First-principles data

Ta adatom on W(211) / DFT-PBEsol / energy change when the adatom swaps with a surface atom 0.006 eV
a single Al adatom on Al(111) with Au in a quarter of its top layer / r²SCAN+rVV10 (remark: the added element's arrangement is assumed) / energy change when the adatom swaps with a surface atom -0.043 eV
Rh adatom on Pt(100) / r²SCAN+rVV10 (remark: functionals disagree on its spin) / energy change when the adatom swaps with a surface atom 0.042 eV
single Ru adatom on one layer of pseudomorphic Zn on Cu(100) / r²SCAN+rVV10 (remark: a lower site may have been missed; the adatom is metastable, as it's lower once it enters or rearranges the surface; the adatom is partly embedded, or the surface buckles under it; functionals disagree on its spin; the added element's arrangement is assumed) / energy change when the adatom swaps with a surface atom -1.439 eV
a single Mo adatom on two layers of pseudomorphic Ti on Ta(110) / DFT-PBEsol (remark: the added element's arrangement is assumed) / energy change when the adatom swaps with a surface atom -0.957 eV
Hf adatom on Pd(100) / DFT-PBEsol / energy change when the adatom swaps with a surface atom -1.014 eV